Crystal & Case & Functional & Remark & Result \\
\hline
substitutional zinc (Zn_Hf) near the interface in an amorphous HfO2-on-In3GaZn2O8 stack, both layers amorphous & 6-coordinated site (all O) in amorphous HfO2, 5.4 Å away from interface 1 & HSE & one site in one model; this method missed its lab check & Fermi-contact term A_iso for O-17, atom of highest spin density, q = -1 -67.9 MHz \\
O_i point defect near the interface of a-Al2O3 on a-In3GaZn2O8 & 3.6 Å into the amorphous Al2O3 from interface 1, bonded to 1 Al + 1 In + 1 O at charge +1, bonded to 3 Al at charge -2 & HSE & one site in one model; its depth differs with its charge; this method missed its lab check & Fermi-contact term A_iso for O-17, atom of highest spin density, q = +1 -50.4 MHz \\
an O vacancy with added Cl near the interface of amorphous HfO2 on amorphous SiO2 & 5.5 Å into the amorphous HfO2 from interface 1 & HSE & one site in one model; this method missed its lab check & Fermi-contact term A_iso for O-17, atom of highest spin density, q = +2 -61.8 MHz \\
O_i point defect near the interface of a-HfO2 on a-InGaZn4O7 & on the a-InGaZn4O7 side, 0.5 Å from interface 1, bonds: 2 O at charge +2, 2 Hf and 1 Zn at charge -2 & HSE & one site in one model; the defect moves or rebonds away from this site; this method missed its lab check & Fermi-contact term A_iso for O-17, atom of highest spin density, q = -1 -65.9 MHz \\